Simulation summary

Calculations on S at a subsurface interstitial site of the Al/Ir-terminated IrAl(110) surface (2.0 S atoms/nm², most stable site 2.15 to 4.3 Å deep) with rev-vdW-DF2 (remark: a whole plane shifted sideways, so it may depend on the slab's size) yield a S local vibrational mode (LVM) frequency, lowest of three, host frozen of 345 1/cm, a ν_mid(S) (middle of 3 modes, fixed host) of 420 1/cm and a highest of the three S normal-mode frequencies in a rigid host of 465 1/cm.
With rev-vdW-DF2, we obtain for the transition state for diffusion of S into the Al-terminated θ-CuAl2(001) surface (1.4 S atoms/nm², between its most stable site on the surface and that 2.15 to 5 Å deep) (remark: rough, as the saddle is mainly a motion of other atoms) a frozen-host vibration frequency of the sulfur atom for the softer of its two modes transverse to the path of 227 1/cm and a frozen-host vibration frequency of the sulfur atom for the harder of its two modes transverse to the path of 248 1/cm.
With rev-vdW-DF2, we obtain for the surface-bound S atom on a slab of NiAl(110) with Al and Ni in the top layer (1.4 S atoms/nm², most stable site) a S local vibrational mode (LVM) frequency, lowest of three, host frozen of 125 1/cm, a ν_mid(S) (middle of 3 modes, fixed host) of 230 1/cm and a highest of the three S normal-mode frequencies in a rigid host of 273 1/cm.